First-principles data

| Compound | Space group | System | Functional | Remark | Result |
|---|---|---|---|---|---|
| InGaZnO4 (amorphous) | - | O atom (bonded to 2 In and 2 Ga; 2.45 Å from the defect) at interstitial H (charge -1; as H on metal; nearest metals In at 1.8 Å, In at 1.8 Å, Ga at 2.7 Å, Ga at 3.1 Å and In at 3.2 Å) | LAK on r2SCAN geometries | such values missed their lab check; a learned potential made the glass; usually not the lowest form at this charge | C_Q(¹⁷O) 1.90 MHz |
| bond-breaking step HCOOH* → HCOO* + H* on fluorine-precovered molybdenum (110), 10.7 F nm⁻² | - | cell cross-section 1.12 nm^2 | optB88-vdW//rev-vdW-DF2 | not checked against measurements; the layer rearranges into a higher form than its reference, and a lower one may exist; the layer has a lower arrangement that the search missed | reaction energy relative to isolated adsorbed species, without coadsorbate interactions -1.00 eV |
| gaseous TiOCl | - | name: chlorooxotitanium | ωB97X-D3(BJ) | - | Ti-O internuclear distance 1.608 Å; Ti-Cl internuclear distance 2.305 Å; Cl–Ti–O interatomic angle 137 degrees |
| fcc Ir Σ5 (210)[001] symmetric tilt grain boundary with Mo segregant | - | substituted for Ir, areal solute concentration 3.03 atoms/nm² | LAK + Landauer transport | the same calculation in r2SCAN missed its lab check on pure metals' clean boundaries; may not be converged | impurity-induced excess boundary resistance (resistance × area) 0.208 fΩ m²; resistance–area product (RA) 0.693 fΩ m²; electron reflection coefficient R (mean) 58.3 %; area-normalized Landauer conductance 0.8412 ×10¹⁵ S/m² |
| N on O's site in amorphous In-Ga-Zn oxide (In:Ga:Zn = 5:1:6) | - | at an O site originally bonded to In at 2.03 Å, Zn at 2.05 Å, In at 2.09 Å, Zn at 2.44 Å | DFT-HSE06 | a learned potential made the glass; not checked against measurements, and a related check on crystals missed; a single hole may be bound too weakly; one site in one model | effective electron–electron correlation energy U -0.38 eV |
| the reaction cyclo[C(CH(CH)(CH2))CCHC(CH3)(O)CCH]* → CH3C(O)CCHC(CCH)CH(CH)CH2* on Ru(10-15) | - | - | optB88-vdW//rev-vdW-DF2 | the same calculation in rev-vdW-DF2 missed its lab check | ETS − EIS, with the adsorbed reactant as initial state 1.03 eV |
| α-cristobalite SiO2(101) with 4.9 single silanols per nm² | - | C atom (in C6H19N3Sb; bonded to 3 H and N; C-N 1.45 Å; one of 4 alike) of reacted Sb(NMe2)3 (turned into C6H19N3Sb (with H from the slab, on O)), coverage 0.61 per nm² | r2SCAN+rVV10 | other products may be lower | shortest C-H bond distance 1.09 Å; largest bonded C–H distance 1.10 Å; height along the surface normal, measured from the adsorbate-free slab's topmost heavy atom 4.9 Å |
| substitutional Al on Mo sites at the (114)[1-10] symmetric tilt grain boundary of C11b-MoSi2 | - | solute at its minimum-energy site, area per solute 0.81 nm² | DFT-r2SCAN | - | minimum Al-Si distance from the solute 2.48 Å; minimum Al-Mo distance from the solute 2.95 Å; Bader charge of the Al solute 1.87 e; volume of the Voronoi polyhedron around the Al solute 15.5 Å^3 |
| gas-phase unimolecular decomposition of the GaCl(OH) cation to the GaCl cation and neutral OH | - | - | ωB97M-V//ωB97X-D3(BJ) | not checked against measurements | 0 K dissociation energy 3.94 eV |
| amorphous HfO2 with 6.7 OH per nm² | - | reaction O-[C3H9Si]* + Ru(EtCp)2 → O-Ru(EtCp)* + [C3H9Si]EtCp (Ru(EtCp)2 = bis(ethylcyclopentadienyl)ruthenium) at a full inhibitor layer of (dimethylamino)trimethylsilane (bound by SiMe3(NMe2) + H* → SiC3H9* + C2H7N; 2.5 per nm²), 1.19 nm² cell, gas at 10 Pa | transition-state theory on optB88-vdW//r2SCAN+rVV10 | not checked against measurements; from a constrained structure, not a true saddle; one patch of a glass that a learned potential made; the final products' energy is unknown; with estimated vibrations | log10(net TOF / s⁻¹) at 150 °C, without competing reactions -47.9; log10(net TOF / s⁻¹) at 250 °C, without competing reactions -39.1; log10(net TOF / s⁻¹) at 350 °C, without competing reactions -33.1 |
| gaseous BF3(NHMe2) | - | - | PBE0-D3(BJ) | - | electric dipole moment 6.18 D; E(HOMO) -9.72 eV; computed HOMO–LUMO gap 9.13 eV; vibrational zero-point energy 288.2 kJ/mol; standard molar entropy at 298 K 357 J/(mol K); strongest IR band position (harmonic) 904 cm^-1 |
| YRe2 | #194 | r²SCAN geometry | r2SCAN+SOC + Boltzmann transport with a constant mean free path | the same calculation in r2SCAN missed its lab check; the mean Hall coefficient's sign depends on the scattering that is assumed | weak-field ordinary Hall coefficient at 295 K with the magnetic field along the a axis 0.163 ×10⁻¹⁰ m³/C; RH (ordinary, B → 0, B ∥ c, T = 295 K, negative if electron-like) 0.971 ×10⁻¹⁰ m³/C; low-field ordinary Hall constant at 295 K, averaged over field directions (positive if hole-like) 0.432 ×10⁻¹⁰ m³/C |
| clean NiSi(010) with adsorbed H2Se, face indexed in Pnma with b the shortest axis | - | adsorbed as the whole molecule, 0.89 per square nanometre | r2SCAN+rVV10 | the thin slab distorts; the surface is metastable, as it has a lower form; at best metastable, as a reacted form is lower in r2SCAN+rVV10 | d_min(Se_ads-Ni_surf) 2.42 Å; largest-magnitude change in Se-H bond length on adsorption (signed) 0.021 Å |
| amorphous In-Zn oxide (In:Zn = 5:1) | - | In atom (bonded to 5 O at 2.05 to 2.18 Å), defect-free, quenched sample 2 | HSE06 on r2SCAN geometries | such values missed their lab check, which had only other elements; a learned potential made the glass | ¹¹⁵In quadrupolar coupling constant C_Q 203 MHz |
| F-43m InP containing 6.1×10²⁰ cm⁻³ of Mg_In defects (3.12% of In sites) | - | periodic impurity array (q = 0), undoped r2SCAN+rVV10 latt. params., w/o SOC | TASK on r2SCAN geometries | the same calculation in HSE06 missed its lab check | shift of the absorption onset to higher energy on adding as many holes to the rigid bands of the undoped host 0.329 eV; conductivity effective mass of the undoped host with the same number of holes in the rigid-band model 0.497 m_e; unscreened plasma energy of the undoped host in the rigid-band approximation at the same hole concentration 1.30 eV |
| AlN | - | Cd atom occupying an Al lattice site (Cd_Al), spin state with total moment 2 μB for defect charge +1 and 1 μB for defect charge 0 | DFT-HSE06 | such values missed their lab check | E(q = +1, Req of q = 0) − E(q = +1, Req of q = +1) 0.47 eV; Huang–Rhys factor in charge state +1, starting from the geometry of charge state 0 8.1; 1D effective phonon energy ħΩ, charge +1, +1/0 CCD 44 meV; E(q = 0, Req of q = +1) − E(q = 0, Req of q = 0) 0.51 eV; Huang–Rhys factor in charge state 0, starting from the geometry of charge state +1 8.1; 1D effective phonon energy ħΩ, charge 0, +1/0 CCD 49 meV |
| gas-phase reaction SI2 → SI + I | - | - | a collision-limit estimate on PBE0-D3(BJ) | not checked against measurements; spin-orbit coupling is treated only roughly | upper bound on log10(k∞/s⁻¹) at 200 °C -1.3; upper bound on log10(k∞/s⁻¹) at 300 °C 1.7; upper bound on log10(k∞/s⁻¹) at 400 °C 3.7 |
| polar orthorhombic (Pca21) Hf0.5Zr0.5O2 with Gd on 6.25% of the cation sites and compensating vacancies on 1.56% of the O sites | - | (111) film at -3% biaxial strain, one quasi-random Hf15Zr15Gd2O63 cell, uniform polarization reversal through the tetragonal structure | DFT (LDA) | not checked against measurements | polarisation switching barrier 34.9 meV per formula unit; energy of the switched state referenced to the as-built state, dopants staying on the same sites 25.1 meV per formula unit; spontaneous polarisation along c, taken as half the switched charge 53.5 μC/cm2 |
| second transition state in the aqueous cleavage of the Ge-H bond of Ge(GeH3)2F-H (a cluster model of germanium) by F⁻ | - | 3 further explicit waters, etchant at 1 mol/L, associative path; at this point: Ge-H breaks and H transfer | ωB97M-V/SMD//B3LYP-D4 | - | WBI(Ge–H_leaving) 0.19; IAO net charge q(Ge) of the central atom 0.93 e; charge of the departing H atom in the intrinsic atomic orbital basis -0.25 e |
| amorphous indium gallium zinc oxide with an atomic ratio of In:Ga:Zn = 2:1:1 | - | In atom (bonded to 5 O; 3.22 Å from the defect) at interstitial H (charge -1; as H on metal; nearest metals Zn at 1.6 Å, In at 1.8 Å, In at 3.2 Å, In at 3.4 Å and Ga at 3.5 Å) | DFT-r2SCAN | not checked against measurements; a learned potential made the glass; usually not the lowest form at this charge; includes a lasting rearrangement of the glass; without the cell's charged background, about 0.2 eV higher per unit of positive charge; with the core hole its sign may differ | initial-state ΔBE(In 1s) vs. the In mean in the defect-free film 0.63 eV; In 1s BE shift (initial state only, same atom, defective minus pristine) 0.09 eV |
| anatase TiO2 | #141 | H-N pair (H_i–N_O), charge +1, spin 1/2, about Cs symmetry, nucleus: O with 3 Ti at 1.92 to 1.99 Å, 2.61 Å from the atom with the most spin, mean of 2 alike | r2SCAN on HSE06 geometries | this charge is never the stable one; in a test radical the isotropic part was over 25% off the all-electron value | isotropic ¹⁷O hyperfine constant A_iso -1.69 MHz; anisotropic part b of the ¹⁷O hyperfine interaction (A∥ = a_iso + 2b) -2.05 MHz |
| gaseous GeI3 | - | name: triiodogermyl radical | CCSD(T)//ωB97X-D3(BJ) | not checked against measurements | vertical ionisation energy (VIE) 8.15 eV; adiabatic ionization energy 7.55 eV; adiabatic electron affinity 3.77 eV |
| amorphous indium zinc oxide with an atomic In:Zn ratio of 1:1 | - | O atom (bonded to 3 In and 1 Zn at 1.95 to 2.16 Å), sample 3, generated by quenching, no defect introduced | r2SCAN with semicore states | such values missed their lab check; a learned potential made the glass; the sign means little, as η is near 1 | C_Q(¹⁷O) 1.56 MHz |
| HNO3 adsorbed on bare Cu(111) | - | coverage 1.14 per nm², reacted: split into NO2 (on Cu) and OH (on Cu), 1 N-O bond opened | rev-vdW-DF2 | the same calculation in r2SCAN+rVV10 missed its lab check; other products may be lower | reaction energy for chemisorption from the gas, with reaction at the surface (negative = exothermic) -2.25 eV |
| gas-phase dissociative ionization e⁻ + HfCl4(NHMe2) → HfCl3(NHMe2)⁺ + Cl + 2 e⁻ | - | - | ωB97M-V//ωB97X-D3(BJ) | not checked against measurements | 0 K thermochemical limit for the reaction 10.69 eV |
| formation of the ZrFCl2⁺/F⁻ ion pair in electron collisions with free ZrF2Cl2 molecules | - | - | CCSD(T)//ωB97X-D3(BJ) | not checked against measurements | 0 K thermochemical limit for the reaction 11.18 eV |
| amorphous indium zinc oxide with an atomic In:Zn ratio of 1:5 | - | O atom (of those within 4 Å) whose 1s level changes most at interstitial H (charge -1) | HSE06 ΔSCF on r2SCAN geometries | not checked against measurements; a learned potential made the glass; without the cell's charged background, about 0.2 eV higher per unit of positive charge; most sites probably have a lower form | O 1s ⟨ΔEb⟩ over 8 sites (zero at the mean O binding energy of the film without defects) -0.15 eV; XPS binding-energy shift of O 1s from the oxygen average in the defect-free film (lowest value among 8 sites) -0.50 eV; highest of 8 site-resolved oxygen 1s binding-energy shifts, with the oxygen mean in the defect-free film taken as zero 0.41 eV |
| interstitial K in amorphous Y2O3 | - | for q = +1, averaged over cells with only the lowest-energy site of each counted | DFT-r2SCAN | this method missed its lab check; a learned potential made the glass | shortest interatomic distance from K 2.51 Å |
| β-Si3N4(0001) with 6.0 NH2/nm² and 6.0 NH/nm² | - | band of the scissor of NH2 bonded to Si (one mode per cell) at the reacting site before the step N-H* + SiH2I2 → N-SiH2I* + HI, supercell cross-section 1.5 nm² | r2SCAN+rVV10 | not checked against measurements | infrared intensity per cell for polarization perpendicular to the surface 30 km/mol |
| the second intermediate in the aqueous cleavage of the Si-N bond of Si(OSiH3)3-NHSiH3 (a cluster model of silicon oxynitride) by HF2⁻ | - | 3 further explicit waters, etchant at 1 mol/L, associative path; at this point: adduct | B3LYP-D4/C-PCM | - | Si-N bond distance (bond to the leaving group) 1.948 Å; d(Si–F) of the new bond 1.729 Å; bond angle between the newly attached and departing groups 178 degrees |
| amorphous phase of CaMgSi2O6 | - | reaction Ca-O + H2O → Ca-OH + H-O of one molecule with one Ca-O bond, arithmetic mean across 3 typical bonds | PBE0-D3(BJ) on r2SCAN+rVV10 geometries | the same calculation in r2SCAN+rVV10 missed its lab check on reaction energies; a learned potential made the glass; the search is unsure in glasses with a metal; many such bonds gave no path; at some sites the attacked bond doesn't fully break | net reaction energy E_rxn (reference: molecule in vacuum and empty glass matrix, negative values favorable) 0.52 eV |
| the reaction CH3CHCH2* → CH3CHCH* + H* on Rh(211) | - | - | RPBE//rev-vdW-DF2 | not checked against measurements | reaction energy relative to isolated adsorbed species, without coadsorbate interactions -0.06 eV |